Computed values

Crystal & Case & Functional & Remark & Result \\
\hline
reconstructed clean β-Ga$_2$O$_3$(010) surface after replacement of 5.1 O atoms per nm² with 2 Br each & 1.37 nm² slab cell & r2SCAN+rVV10 & a rebuilt layer, which a real surface needn't reach & ⟨q$_{Bader}$⟩, added Br, CN_Ga = 1 -0.49 e; average Br-Ga distance for added Br with 1 bonded Ga neighbors 2.288 Å \\
4H-CSi & silver interstitial (Ag$_\text{i}$), total magnetic moment 0 μB for q = +1 and 1 μB for q = 0 & DD-r2SCAN & one charge is never the lowest (negative U) & mass-weighted structural difference ΔQ = (Σ m$_i$ ΔR_i²)^½ between charge states +1 and 0 8.41 amu^½ Å; maximum atomic displacement between charge states +1 and 0 0.77 Å \\
bare Ru(0001) & surface Ru atom (bonded to 9 Ru, and to I of the adsorbate; level with the adsorbate-free surface's top heavy atom; one of 3 alike) beside reacted HI (split into I (on Ru) and H (on Ru)), coverage 0.99 per nm² & r2SCAN ΔSCF on r2SCAN+rVV10 geometries & its lab check passed, but had no case like this; other products may be lower & Fermi-referenced Ru 3d5/2 XPS binding energy calibrated to a single measured peak 279.70 eV; ΔBE(Ru 3d5/2) vs. the substrate peak -0.30 eV; Ru 3d5/2 initial-state shift vs. the substrate line -0.26 eV; screening component of the substrate-referenced ruthenium 3d5/2 binding-energy shift -0.04 eV \\
wurtzite GaN with Be on 25% of the cation sites and Hf on 25% of the cation sites & stress-free, one quasi-random Ga24Be12Hf12N48 cell, single domain & LDA & not checked against measurements & elastic stiffness C$_{11}$ 277 GPa; elastic stiffness C$_{12}$ 143 GPa; elastic stiffness C$_{13}$ 125 GPa; elastic stiffness C$_{33}$ 258 GPa; elastic stiffness C$_{44}$ 87 GPa \\